Calculated properties

[r²SCAN+rVV10//rev-vdW-DF2] reaction Ru(PhEt)(chd)* → Ru(cyclo[C(CHCH3)CHCHCHCHCH])(chd)* + H* on Ru(0001) precovered with 10.1 H per nm², 1.59 nm² cell, PhEt: ethylbenzene, chd: 1,3-cyclohexadiene (remark: the same calculation in rev-vdW-DF2 missed its lab check on clean surfaces' barriers; the search may have missed a lower arrangement of the layer): forward activation barrier from the adsorbed reactant = 0.33 eV, TS energy shift, covered minus clean surface, gas-referenced = 0.42 eV
[rev-vdW-DF2] reaction MoH(Cp)* → MoH* + (Cp)* on Mo(111) (remark: this method missed its lab check): forward activation barrier from the adsorbed reactant = 0.99 eV
[RPBE//rev-vdW-DF2] the reaction CHC* → CH* + C* on Rh(211): forward activation barrier from the adsorbed reactant = 1.49 eV
[r²SCAN+rVV10//rev-vdW-DF2] bond scission of adsorbed SiF(CH3)3 that gives Si(CH3)3* and F* on iridium (111) (remark: the same calculation in rev-vdW-DF2 missed its lab check): forward activation barrier from the adsorbed reactant = 1.08 eV, transition-state level on the energy profile, with the gas-phase reactant as zero = 0.55 eV